gas-phase reaction ZnCl2 → ZnCl + Cl; CCSD(T)//PBE0-D3(BJ); reaction enthalpy at 298 K: 431.9 kJ/mol
Ruddlesden-Popper Ba2TiO4, stress-free, space group Cmcm, the ideal Ruddlesden-Popper cell's axes a ≤ b, single domain at 0 K and fixed strain; PBEsol (remark: the same calculation in r2SCAN+rVV10 missed its lab check; functionals disagree over twofold along one direction; functionals give different space groups); lowest principal static permittivity: 21.0; middle principal static permittivity: 105; highest principal static permittivity: 171
F interstitial in an amorphous In-Ga mixed oxide (In:Ga = 1:1 by moles of metal), fluorine incorporated as fluoride, bridging two indium atoms at 2.26 and 2.30 Å, defect charge -1; r²SCAN (remark: a learned potential made the glass); highest harmonic wavenumber of the defect's atoms, with the host held: 304 cm-1; Bader charge of that F: -0.82 e
Si(001)-(2×1) surface terminated with hydrogen except at the reaction site, band of the Si-B stretch of BH2 bonded to Ge and Si (mixed with the skeletal bend at Ge bonded to B and two Si; motion of the slab's own bonds; one mode per cell) at the reacting site after the step BH3(g) → BH2* + H* (at the two atoms of one dimer (bare Si and bare Ge)), computational cell 2.4 nm² in area; r²SCAN+rVV10 (remark: not checked against measurements; this method's intensities are noisy on Si and Ge, and weak ones by twofold or more; the product may have lower forms); infrared intensity (per cell, field normal to the surface): 1.0 km/mol
adsorbed CuO on Cu(111); rev-vdW-DF2 (remark: this method missed its lab check on binding energies); harmonic free energy of adsorption at 10 Pa (200 °C): -2.77 eV; harmonic free energy of adsorption at 10 Pa (300 °C): -2.52 eV; harmonic free energy of adsorption at 10 Pa (400 °C): -2.27 eV
dissociative ionization of gaseous IrO2F2 into IrOF2 + O⁺ + 2 e⁻ by electron impact; PBE0-D3(BJ)//ωB97X-D3(BJ) (remark: not checked against measurements); thermochemical threshold energy at 0 K: 16.96 eV
C2H2 adsorbed on hydroxylated anatase TiO2(001) with 4.7 × 10¹⁴ terminal OH per cm², not dissociated, surface concentration 0.78E14 cm-2; r²SCAN+rVV10 (remark: not checked against measurements; the real surface's reconstruction is left out); adsorption energy (negative if bound): -0.36 eV
Ru (P63/mmc), adsorbed atomic C on the (0001) surface, unreconstructed, with the B step (close-packed, with a triangular microfacet), on the vicinal (01-19) surface with terraces 10.5 Å wide on average, between A and B steps in turn, one C per 8.1 Å of step; RPBE on rescaled PBEsol geometries (remark: not checked against measurements); binding energy to the step (from its best terrace site to its best step site, positive if it gathers at steps): -0.25 eV; change in the step energy per length (on moving the C from the terrace to the step): 31 meV/Å; log10 of the ratio of its best step site's occupancy to its best terrace site's (dilute Boltzmann estimate at 25 °C): -4.2; log10 of the ratio of its best step site's occupancy to its best terrace site's (dilute Boltzmann estimate at 200 °C): -2.7; log10 of the ratio of its best step site's occupancy to its best terrace site's (dilute Boltzmann estimate at 400 °C): -1.9
individual Y atom on free-standing graphene with a pore-6 defect (six atoms of one ring removed) and 6 O substitutionals on the rim sites; RPBE on r²SCAN+rVV10 geometries (remark: the same calculation in r2SCAN+rVV10 missed its lab check); binding energy (at its deepest site, against the free atom, positive if bound): 1.61 eV; energy relative to an adatom on the pristine sheet (at its deepest site): -0.66 eV
the aqueous cleavage of the Y-O bond of Y(OH)2(H2O)-OSi(OH)3 (a cluster model of a silicate of Y) by HF, 3 further explicit waters, etchant at 1 mol/L, a path on which the metal first binds the new group; r²SCAN-D4/SMD//B3LYP-D4 (remark: this method missed its lab check; the change with temperature is unreliable; the metal has fewer neighbors than in many solids, so may react far more easily than its film; the metal may hold too few waters; ωB97M-V's barriers on metals are below measured ones; forms with a further bridge, which can be much lower, were left out); log10 of the Eyring rate per bond in s⁻¹ (80 °C, 1 mol/L of etchant): 7.0
clean Mo(110), full inhibitor layer of N,N-dimethylaniline (bound by PhNMe2 → C8H10N* + ½ H2), 1.54 nm² periodic slab, molecular surface concentration 2.0 nm⁻²; r²SCAN+rVV10; work function: 2.70 eV
Al3Nb (I4/mmm), TiAl3-type (D0_22), 0.2 at.% Nb-rich; PBEsol + transition-state theory with r²SCAN vibrations (remark: the same calculation in r2SCAN missed its lab check on diffusion in compounds; leaves out a mechanism that could be faster; a lower path may exist); Arrhenius activation energy at 300 °C of the net-transport (not tracer) diffusivity of Nb (along c): 2.77 eV; log10 of the net-transport (not tracer) diffusivity of Nb in cm²/s at 100 °C (along c): -41.2; log10 of the net-transport (not tracer) diffusivity of Nb in cm²/s at 300 °C (along c): -28.1; log10 of the net-transport (not tracer) diffusivity of Nb in cm²/s at 400 °C (along c): -24.5
the reaction SiClF2* → SiClF* + F* on Si-terminated tetragonal WSi2(112); harmonic transition-state theory on r²SCAN+rVV10//rev-vdW-DF2 (remark: the same calculation in rev-vdW-DF2 missed its lab check on barriers; the surface itself rearranges); log10 of the forward rate constant in s⁻¹ (200 °C): 8.9; log10 of the forward rate constant in s⁻¹ (300 °C): 9.5; log10 of the forward rate constant in s⁻¹ (400 °C): 9.9; log10 of the backward rate constant in s⁻¹ (300 °C, per site at unit coverages): 7.5
reaction of adsorbed HF with adsorbed O to form adsorbed OH and adsorbed F on iridium (111); r²SCAN+rVV10//rev-vdW-DF2 (remark: the same calculation in rev-vdW-DF2 missed its lab check; the top lies below the separated reactants or products); activation barrier from the separately adsorbed reactants: 0.03 eV
monocation [Co(HSO4)(H2O)5]⁺ in water solution, octahedral, quartet, ligand bound by 1 sulfuryl O, protonated at sulfuryl O; ligand, in any protonation state: sulfate; ωB97M-V/SMD//B3LYP-D4 with no outer waters; HOMO energy: -10.486 eV; LUMO energy (may be a diffuse state): 0.384 eV; continuum solvation energy: -512.5 kJ/mol; dipole moment (about the center of mass): 26.58 D
an isolated pair of neutral Cl and Cs atoms, lowest electronic state found, head-on collision, by centre-of-mass energy; scalar-relativistic CCSD(T) (remark: not checked against measurements); distance of closest approach (at 1 eV): 2.050 Å; distance of closest approach (at 3 eV): 1.960 Å; distance of closest approach (at 10 eV): 1.757 Å; distance of closest approach (at 30 eV): 1.479 Å; distance of closest approach (at 100 eV): 1.162 Å; distance of closest approach (at 300 eV): 0.863 Å
Si adatom on RhSi(011) (MnP prototype, Si-terminated), unreconstructed surface, lowest-energy termination; RPBE + transition-state theory with r²SCAN vibrations (remark: the same calculation in r2SCAN missed its lab check on pure metals' adatoms); log10 of the defect's own diffusion coefficient in cm²/s at 300 °C (along [100]): -13.1; log10 of the surface mass-transport diffusivity δD in cm³/s at 100 °C (along [100], stoichiometric crystal): -32.2; log10 of the surface mass-transport diffusivity δD in cm³/s at 300 °C (along [100], stoichiometric crystal): -24.2; log10 of the surface mass-transport diffusivity δD in cm³/s at 400 °C (along [100], stoichiometric crystal): -22.0
InGaZnO4 (amorphous, quench rate = 270 K/ps), H atom (neighbours Ga at 1.51 Å (which has 3 O); nearest O at 2.24 and 2.64 Å) at an O vacancy holding one H (charge -1; as H on metal; the missing O was bonded to 2 In and 1 Ga; nearest metals Zn at 1.7 Å, In at 2.0 Å, In at 2.5 Å, Zn at 3.0 Å and Ga at 3.5 Å); LAK on r²SCAN geometries (remark: such values missed their lab check, which had only other elements; a learned potential made the glass; it may ionize in a larger cell; metals trap two of the electrons, and in HSE06 such forms are almost never as stable as charge +1); quadrupole coupling C_Q of ²H: 0.101 MHz; field-gradient asymmetry η: 0.05
amorphous In-Zn oxide (In:Zn = 2:1), In atom (bonded to 5 O; 3.94 Å from the defect) at an O vacancy (charge +2; the missing O was bonded to 1 In and 3 Zn; nearest metals Zn at 2.0 Å, Zn at 2.0 Å, Zn at 2.3 Å, In at 2.7 Å and In at 3.3 Å); LAK on r²SCAN geometries (remark: such values missed their lab check, which had only other elements; a learned potential made the glass); quadrupole coupling C_Q of ¹¹⁵In: -267 MHz
gas-phase dissociative electron attachment e⁻ + Zr(OMe)4(NH3) → Zr(OMe)3(NH3)⁻ + OCH3; ωB97M-V//ωB97X-D3(BJ) (remark: not checked against measurements; spin-contaminated); thermochemical threshold energy at 0 K: 4.79 eV
H interstitial in amorphous In-Ga-Zn-O (In:Ga:Zn = 5:1:3), sample average; HSE06 (remark: a learned potential made the glass; not checked against measurements; the RPA puts such levels lower in energy; some of its traps are shallow in r2SCAN, and may ionise in a larger cell); transition level below conduction band (+1/-1, between each charge's most stable site): -0.94 eV
bixbyite In2O3 (Ia-3), N–Ge defect pair (N_O–Ge_In), charge +1, spin 1/2, on the In site with 6 O at a mean 2.18 Å, about C1 symmetry, nucleus: In with 6 O at 2.12 to 2.29 Å, 4.06 Å from the atom with the most spin; r²SCAN on HSE06 geometries (remark: this charge is never the stable one; the sign means little, as η is near 1); quadrupole coupling eQVzz/h of ¹¹⁵In: -132 MHz
missing O atom near the interface of amorphous HfO2 with amorphous InGaZnO4, with the Fermi level at the a-InGaZnO4 VBM and O2 molecules as reference state, 1.4 Å into a-InGaZnO4 from interface 1, bonds to 1 gallium and 2 zinc; HSE06 (remark: one site in one model; includes a wider rearrangement of the stack; not converged with the cell's size; a lower structure may be missing; not checked against measurements); formation energy (charge +2): -4.36 eV
gas-phase dissociative ionization e⁻ + Si(nBu)F2 → SiF2 + nBu⁺ (rearranged) + 2 e⁻; PBE0-D3(BJ)//ωB97X-D3(BJ) (remark: not checked against measurements); thermochemical threshold energy at 0 K: 8.82 eV